Simulation summary

We ran DFT (r2SCAN) on an O atom (bonded to 2 In, 1 Ga and 1 Zn; 3.27 Å from the defect) at an O vacancy (charge +2; the missing O was bonded to 3 In and 1 Ga; nearest metals In at 2.1 Å, Ga at 2.3 Å, In at 2.5 Å, In at 3.0 Å and Ga at 3.3 Å) in amorphous form of InGaZnO4 (remark: not checked against measurements; a learned potential made the glass; includes a lasting rearrangement of the glass; without the cell's charged background, about 0.2 eV higher per unit of positive charge; with the core hole its sign may differ) and found that its initial-state O 1s binding energy relative to the average for oxygen in the defect-free film is 0.43 eV and its O 1s binding energy shift in the initial-state approximation, relative to the same atom without the defect is 0.38 eV.
We ran DFT (r2SCAN) on an O atom (bonded to 2 In and 2 Zn; 3.40 Å from the defect) at an O vacancy (charge 0; the missing O was bonded to 3 In and 1 Zn; nearest metals In at 1.7 Å, In at 1.8 Å, In at 2.7 Å, Zn at 2.7 Å and In at 3.6 Å) in amorphous oxide with a metal composition of In:Ga:Zn = 5:1:3 (remark: not checked against measurements; a learned potential made the glass; with the core hole its sign may differ) and found that its initial-state O 1s binding energy relative to the average for oxygen in the defect-free film is 0.22 eV and its O 1s binding energy shift in the initial-state approximation, relative to the same atom without the defect is -0.10 eV.
We ran DFT (r2SCAN) on an O atom (bonded to 1 Ga and 3 Zn; 2.87 Å from the defect) at an O vacancy holding one H (charge -1; as H on metal; the missing O was bonded to 1 In and 3 Zn; nearest metals Zn at 1.6 Å, Zn at 1.8 Å, In at 2.0 Å, Zn at 2.1 Å and Zn at 3.5 Å) in amorphous oxide with a metal composition of In:Ga:Zn = 1:1:4 (remark: not checked against measurements; a learned potential made the glass; it may ionize in a larger cell; metals trap two of the electrons, and in HSE06 such forms are almost never as stable as charge +1; without the cell's charged background, about 0.2 eV higher per unit of positive charge; with the core hole its sign may differ) and found that its initial-state O 1s binding energy relative to the average for oxygen in the defect-free film is 0.25 eV and its O 1s binding energy shift in the initial-state approximation, relative to the same atom without the defect is 0.15 eV.
We ran DFT (r2SCAN) on an O atom (bonded to 2 In and 1 Ga; 3.39 Å from the defect) at interstitial H (charge +1; as a hydroxyl; nearest metals Zn at 2.3 Å, In at 2.5 Å, Zn at 2.6 Å, In at 2.6 Å and In at 2.8 Å) in amorphous In-Ga-Zn oxide (In:Ga:Zn = 2:2:1) (remark: not checked against measurements; a learned potential made the glass; without the cell's charged background, about 0.2 eV higher per unit of positive charge; with the core hole its sign may differ) and found that its initial-state O 1s binding energy relative to the average for oxygen in the defect-free film is -0.41 eV and its O 1s binding energy shift in the initial-state approximation, relative to the same atom without the defect is 0.00 eV.
When an O atom (bonded to 2 In and 2 Zn; 2.69 Å from the defect) at an O vacancy holding one H (charge +1; as H on metal; the missing O was bonded to 2 In and 1 Zn; nearest metals In at 1.8 Å, Zn at 1.9 Å, In at 2.1 Å, In at 3.3 Å and Zn at 3.4 Å) in amorphous oxide with a metal composition of In:Ga:Zn = 3:1:1 is calculated with DFT (r2SCAN) (remark: not checked against measurements; a learned potential made the glass; includes a lasting rearrangement of the glass; without the cell's charged background, about 0.2 eV higher per unit of positive charge; with the core hole its sign may differ), the initial-state O 1s binding energy relative to the average for oxygen in the defect-free film is 0.49 eV and the O 1s binding energy shift in the initial-state approximation, relative to the same atom without the defect is -0.04 eV.
We ran DFT (r2SCAN) on an O atom (bonded to 1 In, 1 Ga and 2 Zn; 3.47 Å from the defect) at interstitial H (charge -1; as a hydroxyl; nearest metals Zn at 2.3 Å, Zn at 2.3 Å, Zn at 2.5 Å, In at 2.7 Å and In at 3.1 Å) in amorphous oxide with a metal composition of In:Ga:Zn = 4:2:3 (remark: not checked against measurements; a learned potential made the glass; it may ionize in a larger cell; metals trap two of the electrons, and in HSE06 such forms are almost never as stable as charge +1; without the cell's charged background, about 0.2 eV higher per unit of positive charge; with the core hole its sign may differ) and found that its initial-state O 1s binding energy relative to the average for oxygen in the defect-free film is 0.81 eV and its O 1s binding energy shift in the initial-state approximation, relative to the same atom without the defect is -0.08 eV.
When an O atom (bonded to 2 Ga and 1 Zn; 3.02 Å from the defect) at an O vacancy holding one H (charge +1; as H on metal; the missing O was bonded to 3 Ga; nearest metals Ga at 1.9 Å, Ga at 2.4 Å, Ga at 2.6 Å, Ga at 3.0 Å and Zn at 3.3 Å) in amorphous gallium zinc oxide with an atomic Ga:Zn ratio of 2:1 is calculated with DFT (r2SCAN) (remark: not checked against measurements; a learned potential made the glass; includes a lasting rearrangement of the glass; without the cell's charged background, about 0.2 eV higher per unit of positive charge; with the core hole its sign may differ), the initial-state O 1s binding energy relative to the average for oxygen in the defect-free film is -0.55 eV and the O 1s binding energy shift in the initial-state approximation, relative to the same atom without the defect is 0.00 eV.
When an O atom (bonded to 2 In and 1 Zn; 3.14 Å from the defect) at an O vacancy holding two H (charge +2; as one H on metal and a hydroxyl; the missing O was bonded to 3 In; nearest metals In at 2.1 Å, In at 2.2 Å, In at 2.9 Å, Zn at 3.5 Å and In at 3.6 Å) in amorphous indium zinc oxide with an atomic In:Zn ratio of 1:5 is calculated with DFT (r2SCAN) (remark: not checked against measurements; a learned potential made the glass; without the cell's charged background, about 0.2 eV higher per unit of positive charge; with the core hole its sign may differ), the initial-state O 1s binding energy relative to the average for oxygen in the defect-free film is 0.06 eV and the O 1s binding energy shift in the initial-state approximation, relative to the same atom without the defect is 0.39 eV.
We ran DFT (r2SCAN) on an O atom (bonded to 1 Ga and 2 Zn; 2.95 Å from the defect) at interstitial H (charge -1; as H on metal; nearest metals Ga at 1.6 Å, Zn at 1.8 Å, Zn at 2.8 Å, Ga at 2.9 Å and Ga at 2.9 Å) in amorphous gallium zinc oxide with an atomic Ga:Zn ratio of 1:2 (remark: not checked against measurements; a learned potential made the glass; usually not the lowest form at this charge; without the cell's charged background, about 0.2 eV higher per unit of positive charge; with the core hole its sign may differ) and found that its initial-state O 1s binding energy relative to the average for oxygen in the defect-free film is -0.56 eV and its O 1s binding energy shift in the initial-state approximation, relative to the same atom without the defect is -0.06 eV.
When an O atom (bonded to 2 Ga; 2.69 Å from the defect) at interstitial H (charge -1; as a hydroxyl; nearest metals Ga at 2.4 Å, Ga at 2.5 Å, Ga at 2.5 Å, Ga at 2.6 Å and Ga at 2.9 Å) in amorphous form of Ga2O3 is calculated with DFT (r2SCAN) (remark: not checked against measurements; a learned potential made the glass; metals trap two of the electrons, and in HSE06 such forms are almost never as stable as charge +1; without the cell's charged background, about 0.2 eV higher per unit of positive charge; with the core hole its sign may differ), the initial-state O 1s binding energy relative to the average for oxygen in the defect-free film is -0.05 eV and the O 1s binding energy shift in the initial-state approximation, relative to the same atom without the defect is 0.41 eV.
When an O atom (bonded to 1 Ga and 2 Zn; 2.96 Å from the defect) at an O vacancy holding one H (charge +1; as H on metal; the missing O was bonded to 2 Ga and 2 Zn; nearest metals Zn at 1.8 Å, Zn at 2.0 Å, Ga at 2.5 Å, Zn at 3.0 Å and Ga at 3.0 Å) in amorphous gallium zinc oxide with an atomic Ga:Zn ratio of 1:1 is calculated with DFT (r2SCAN) (remark: not checked against measurements; a learned potential made the glass; without the cell's charged background, about 0.2 eV higher per unit of positive charge; with the core hole its sign may differ), the initial-state O 1s binding energy relative to the average for oxygen in the defect-free film is -0.44 eV and the O 1s binding energy shift in the initial-state approximation, relative to the same atom without the defect is -0.16 eV.
We ran DFT (r2SCAN) on an O atom (bonded to 2 In, 1 Ga and 1 Zn; 3.37 Å from the defect) at interstitial H (charge -1; as a hydroxyl; nearest metals Zn at 2.3 Å, Zn at 2.3 Å, Ga at 2.5 Å, Ga at 2.8 Å and In at 3.0 Å) in amorphous oxide with a metal composition of In:Ga:Zn = 1:1:2 (remark: not checked against measurements; a learned potential made the glass; metals trap two of the electrons, and in HSE06 such forms are almost never as stable as charge +1; without the cell's charged background, about 0.2 eV higher per unit of positive charge; with the core hole its sign may differ) and found that its initial-state O 1s binding energy relative to the average for oxygen in the defect-free film is 0.14 eV and its O 1s binding energy shift in the initial-state approximation, relative to the same atom without the defect is -0.23 eV.
We ran DFT (r2SCAN) on an O atom (bonded to 4 In; to 3 In without the defect; 2.65 Å from the defect) at interstitial H (charge -1; as H on metal; nearest metals In at 1.8 Å, In at 2.6 Å, In at 2.7 Å, In at 3.0 Å and In at 3.1 Å) in amorphous In-Zn oxide (In:Zn = 5:1) (remark: not checked against measurements; a learned potential made the glass; usually not the lowest form at this charge; without the cell's charged background, about 0.2 eV higher per unit of positive charge; with the core hole its sign may differ) and found that its initial-state O 1s binding energy relative to the average for oxygen in the defect-free film is -0.52 eV and its O 1s binding energy shift in the initial-state approximation, relative to the same atom without the defect is 0.14 eV.
We ran DFT (r2SCAN) on an O atom (bonded to 1 In and 3 Zn; 3.81 Å from the defect) at an O vacancy (charge 0; the missing O was bonded to 1 In, 1 Ga and 2 Zn; nearest metals Ga at 1.7 Å, Zn at 1.8 Å, Zn at 1.9 Å, In at 2.6 Å and Ga at 3.3 Å) in amorphous oxide with a metal composition of In:Ga:Zn = 3:1:2 (remark: not checked against measurements; a learned potential made the glass; with the core hole its sign may differ) and found that its initial-state O 1s binding energy relative to the average for oxygen in the defect-free film is 0.01 eV and its O 1s binding energy shift in the initial-state approximation, relative to the same atom without the defect is -0.01 eV.
When an O atom (bonded to 2 In and 1 Ga; 3.80 Å from the defect) at an O vacancy holding two H (charge +2; as one H on metal and a hydroxyl; the missing O was bonded to 4 In; nearest metals In at 2.1 Å, In at 2.2 Å, In at 2.3 Å, In at 2.3 Å and In at 3.4 Å) in amorphous oxide with a metal composition of In:Ga:Zn = 10:1:1 is calculated with DFT (r2SCAN) (remark: not checked against measurements; a learned potential made the glass; without the cell's charged background, about 0.2 eV higher per unit of positive charge; with the core hole its sign may differ), the initial-state O 1s binding energy relative to the average for oxygen in the defect-free film is -0.31 eV and the O 1s binding energy shift in the initial-state approximation, relative to the same atom without the defect is 0.18 eV.
We ran DFT (r2SCAN) on an O atom (bonded to 1 In, 1 Ga and 1 Zn; to 1 In, 2 Ga and 1 Zn without the defect; 3.85 Å from the defect) at interstitial H (charge -1; as a hydroxyl; nearest metals Ga at 2.5 Å, Ga at 2.6 Å, Ga at 2.6 Å, In at 2.9 Å and In at 2.9 Å) in amorphous oxide with a metal composition of In:Ga:Zn = 2:3:1 (remark: not checked against measurements; a learned potential made the glass; it may ionize in a larger cell; metals trap two of the electrons, and in HSE06 such forms are almost never as stable as charge +1; without the cell's charged background, about 0.2 eV higher per unit of positive charge; with the core hole its sign may differ) and found that its initial-state O 1s binding energy relative to the average for oxygen in the defect-free film is 0.07 eV and its O 1s binding energy shift in the initial-state approximation, relative to the same atom without the defect is -0.33 eV.
We ran DFT (r2SCAN) on an O atom (bonded to 3 In; to 4 In without the defect; 1.48 Å from the defect) at an O vacancy (charge +2; the missing O was bonded to 4 In; nearest metals In at 2.2 Å, In at 2.3 Å, In at 2.3 Å, In at 2.7 Å and In at 3.6 Å) in amorphous form of In2O3 (remark: not checked against measurements; a learned potential made the glass; includes a lasting rearrangement of the glass; without the cell's charged background, about 0.2 eV higher per unit of positive charge; with the core hole its sign may differ) and found that its initial-state O 1s binding energy relative to the average for oxygen in the defect-free film is 0.26 eV and its O 1s binding energy shift in the initial-state approximation, relative to the same atom without the defect is 0.04 eV.
When an O atom (bonded to 2 In and 1 Ga; 3.74 Å from the defect) at interstitial H (charge -1; as H on metal; nearest metals In at 1.8 Å, In at 1.9 Å, Ga at 2.8 Å, In at 3.4 Å and Ga at 3.5 Å) in amorphous oxide with a metal composition of In:Ga:Zn = 2:1:1 is calculated with DFT (r2SCAN) (remark: not checked against measurements; a learned potential made the glass; usually not the lowest form at this charge; without the cell's charged background, about 0.2 eV higher per unit of positive charge; with the core hole its sign may differ), the initial-state O 1s binding energy relative to the average for oxygen in the defect-free film is -0.23 eV and the O 1s binding energy shift in the initial-state approximation, relative to the same atom without the defect is -0.08 eV.
When an O atom (bonded to 1 In and 3 Ga; to 3 Ga without the defect; 2.40 Å from the defect) at an O vacancy holding two H (charge +2; as one H on metal and a hydroxyl; the missing O was bonded to 2 In and 1 Ga; nearest metals Ga at 1.9 Å, In at 2.1 Å, In at 2.2 Å, Ga at 3.2 Å and Ga at 3.2 Å) in amorphous oxide with a metal composition of In:Ga:Zn = 1:3:2 is calculated with DFT (r2SCAN) (remark: not checked against measurements; a learned potential made the glass; without the cell's charged background, about 0.2 eV higher per unit of positive charge; with the core hole its sign may differ), the initial-state O 1s binding energy relative to the average for oxygen in the defect-free film is 0.74 eV and the O 1s binding energy shift in the initial-state approximation, relative to the same atom without the defect is 0.64 eV.